Task: estimate the DD-RSH-CAM result for orthorhombic MgSiN2.
Answer: calculated smallest vertical gap relative to the band gap E_g, both from DD-RSH-CAM 0.46 eV

Q: What does DD-RSH-CAM with spin-orbit coupling give for Li2Ba4Cd3As6 [Cmcm]?
A: The calculated smallest vertical gap relative to the band gap E_g, both from DD-RSH-CAM is 0.06 eV.

Task: estimate the DD-RSH-CAM with spin-orbit coupling result for Na2CuTaSe4 [C2/c].
Answer: calculated smallest vertical gap relative to the band gap E_g, both from DD-RSH-CAM 0.07 eV

Q: What does DD-RSH-CAM with spin-orbit coupling give for tetragonal LaVO4 [I41/amd]?
A: The calculated smallest vertical gap relative to the band gap E_g, both from DD-RSH-CAM is 0.03 eV.

Q: What does DD-RSH-CAM with spin-orbit coupling give for HgMoO4 [C2/c]?
A: The calculated smallest vertical gap relative to the band gap E_g, both from DD-RSH-CAM is 0.28 eV.

Task: estimate the DD-RSH-CAM with spin-orbit coupling result for Sr8Sb4OF2 [I4/mmm].
Answer: calculated smallest vertical gap relative to the band gap E_g, both from DD-RSH-CAM 0.00 eV

Q: What does DD-RSH-CAM with spin-orbit coupling give for Ba2Sc2O5 [Ima2]?
A: The calculated smallest vertical gap relative to the band gap E_g, both from DD-RSH-CAM is 0.00 eV.

Q: What does DD-RSH-CAM with spin-orbit coupling give for Sc2Se2S [C2/m]?
A: The calculated smallest vertical gap relative to the band gap E_g, both from DD-RSH-CAM is 0.92 eV.